DFT results

Calculations on P on Si's site in olivine-type Mg2SiS4 (space group Pnma) with r2SCAN with HSE06 band edges yield a zero phonon line (hole capture at charge -1) of 2.29 eV, a relaxation energy (hole capture at charge -1) of 1.14 eV, a mean phonon energy (hole capture at charge -1) of 20 meV, a lower bound on the Huang Rhys factor (hole capture at charge -1) of 57.7, a classical barrier to nonradiative capture (hole capture at charge -1) of 0.29 eV and an emission peak if radiative (hole capture at charge -1) of 1.15 eV.